When Co2Cl5 (C2/m) is calculated with r2SCAN+U+rVV10 (remark: the magnetic order is undecided), the magnetic moment per atom is 0.00 μB per atom.
When AlCsS₄Si (I4̄, no. 82) is calculated with DD-RSH-CAM with spin-orbit coupling, the computed bandgap energy is 6.13 eV.
When C₃Li₅NaO₉ (P1, no. 1) is calculated with DD-r2SCANH, the computed bandgap energy is 10.00 eV.
When SSeY (P2₁/c, no. 14) is calculated with DFT-r2SCAN, the magnetic moment per atom is 0.00 μB per atom.
We ran DFT-HSE06 on As₂Cs₂Pt (Cmcm, no. 63) and found that its computed Eg (direct) is 1.58 eV.
When Hf3Ir5Cu (P-62m) is calculated with DFT-r2SCAN, the mass per unit volume is 17.62 g/cm^3, the cohesive energy is 7.16 eV/atom and the density of states at the Fermi energy is 0.715 per eV per atom.
When CsMgSeTe₂Y (Cmcm, no. 63) is calculated with DFT-r2SCAN, the computed dE_g/d ln V is 2.19 eV, the dE_g/dP is -109.4 meV per GPa and the computed direct-gap volume deformation potential aV is 1.44 eV.
We ran PBEsol+DMFT at 1200 K on Cl₆LiMoRb₂ (R3, no. 146) (double counting: following, kelvin: 1200) and found that its proportion of states on the magnetic ions at the poorer edge of the DMFT band gap, defined as 0 if the gap is absent or set by a broad band is 50 %.